Within DFT (LDA), Nb8C5N [Cmmm] is found to have a lattice constant a of 6.202 Å, a lattice constant b of 8.776 Å, a lattice constant c of 6.206 Å, a density of 8.035 g/cm³, a mean distance to the nearest neighbour of 2.141 Å and a shortest distance from N to its first shell of neighbours of 2.097 Å.